First-principles data

formula, symmetry, system, functional, remark, result
"H/Si(111), coverage 5.2 H nm⁻², adsorbed on the clean 2×2 adatom/rest-atom reconstruction", -, surface unit cell of 1.53 nm², r2SCAN+rVV10, "a rebuilt layer, which a real surface needn't reach", "mean net atomic charge (Bader) before modification, surface Si that gains 1 added H neighbours 0.02 e; q_Si from Bader analysis, averaged over surface Si with 1 bonded added H, after modification 0.70 e; initial mean bond distance to back-bonded Si neighbours, intact bonds, for surface Si that takes up 1 added H 2.389 Å; mean Si–Si back-bond length after modification, intact back bonds of surface Si bonded to 1 added H 2.367 Å"
cyclo-C(CHCH2)CHCHCHCHCH adsorbed on Ru(10-11), -, -, r2SCAN+rVV10//rev-vdW-DF2, the same calculation in rev-vdW-DF2 missed its lab check, "adsorption energy, with more negative values meaning stronger binding -4.58 eV; ΔE_form (ref. CH4(g) and H2(g)) 5.55 eV"
CH3NC* → CH3* + CN* on the Mo/N-terminated β-Mo2N(001) surface, -, -, r2SCAN+rVV10//rev-vdW-DF2, the same calculation in rev-vdW-DF2 missed its lab check, "intrinsic activation energy of the surface step, from the adsorbed reactant 1.33 eV"
rock-salt MgO, -, "Cu_Mg center, -1 charge state, 1 × 10²⁰ defects per cm³, excluding phonon scattering by free carriers", HSE06 (partly with r2SCAN force constants) + T-matrix and Boltzmann transport, the same calculation in r2SCAN missed its lab check on dopants that give free carriers; the defect's scattering is probably a little low, κ_lat(200 K) 65.3 W/m·K; κ_lat(400 K) 33.6 W/m·K; κ_lat(600 K) 21.8 W/m·K
the aqueous cleavage of the Si-O bond of Si(OH)3-OSi(OH)3 (a cluster model of SiO2) by two HF, -, "3 further explicit waters, etchant at 1 mol/L, its parts already together, associative path", ωB97M-V/C-PCM//B3LYP-D4, this method missed its lab check, "Gibbs energy change ΔG for forming the prereaction complex from the separated reactants at 25 °C 29.0 kJ mol⁻¹; G_rel of the 1st TS (forming Si–F bond, 25 °C, zero at separated reactants) 57.0 kJ mol⁻¹; free energy of the adduct intermediate relative to the isolated reactants at 25 °C 35.7 kJ mol⁻¹; free energy of the second transition state (Si–O bond breaking and 2 hydrogen transfers) with respect to the isolated reactants at 25 °C 43.5 kJ mol⁻¹; Gibbs free energy of the product complex relative to the separated reactants at 25 °C 19.8 kJ mol⁻¹"
"single Mo adatom on bare CoSi2(111), ending in a Si-Co-Si trilayer", -, -, rev-vdW-DF2, the same calculation in r2SCAN+rVV10 missed its lab check on metal adatoms, adsorption energy referenced to the isolated gas-phase atom (negative if bound) -6.412 eV
gas-phase dissociation ZrCl3(acac) → ZrCl3 + acac, -, acac: acetylacetonato, ωB97M-V//ωB97X-D3(BJ), not checked against measurements, bond dissociation energy D_0 5.14 eV
"thermal atomic layer deposition of Rh on Rh(211) from Rh(CH2CHCH2)(CO)2 and H2O, with Rh(CH2CHCH2)(CO)2 dosed first", -, "doses: 10 Pa for 2 s then 100 Pa for 10 s, with 5 s purges", a mean-field microkinetic model on RPBE//rev-vdW-DF2 (worse than guessing on published processes), "this model missed its lab check; every site acts as a step edge in the model; the precursor already loosens a ligand as it lands; the model has no sink for the precursor's carbon, so any that stays limits growth", "lower bound of the atomic layer deposition temperature window, scanned over 50–400 °C 275 °C"
zinc-blende GaP, F-43m, "Ge on Ga's site, charge +1, no free-carrier scattering, 1e20 defects/cm³, 300 K, relaxation-time approximation", r2SCAN + T-matrix and Boltzmann transport, this method missed its lab check on dopants that give free carriers; the defect's scattering is probably a little low, phonon frequency f_50 at 50% of the accumulated κph 2.0 THz; phonon mean-free-path threshold below which 50% of heat conduction occurs 810 nm
NiSi, Pnma, C_Si center, DFT (r2SCAN), -, "ΔV_rel, 192-site supercell -5.5 Å^3; nearest defect atom–Ni distance 1.93 Å; off-centre displacement of the C defect atom from its site 0.32 Å; Q_Bader(C), defect atom -0.76 e"
second intermediate in the aqueous cleavage of the Si-O bond of Si(OSiH3)F2-OSiH3 (a cluster model of SiO2) by water (helped by HF), -, "3 further explicit waters, etchant at 1 mol/L, associative path; at this point: adduct", ωB97M-V/SMD//B3LYP-D4, -, Wiberg bond order between the central Si and the leaving O 0.66; IAO net charge q(Si) of the central atom 1.96 e; partial charge on the leaving oxygen from intrinsic atomic orbital analysis -1.00 e
Si in place of one Nb atom 3.3 Å below the Si-terminated NbSi2(10-12) surface, -, -, rev-vdW-DF2, -, Δz of Si from the topmost clean-surface atoms (positive outward) -3.15 Å; Si displacement from the ideal lattice site 0.79 Å; r(Si–Si) to the nearest neighbouring Si atom 2.41 Å; distance from the silicon atom to its nearest niobium neighbor 2.74 Å; Bader charge on Si -0.19 e; maximum displacement of the host atoms 0.35 Å